{"compound": "tetragonal sodium thioantimonate", "system": "neutral interstitial hydrogen (H_{i}), supercell size: 32 atoms", "method": "DFT-HSE06", "calculated maximum bandgap in the neighbourhood of the Fermi energy [eV]": 0.945, "calculated HOMO-LUMO energy gap ΔE_HL [eV]": 0.945, "net spin magnetic moment per cell [Bohr magnetons]": 1, "largest local magnetic moment (spin contribution) [Bohr magnetons]": 0.203}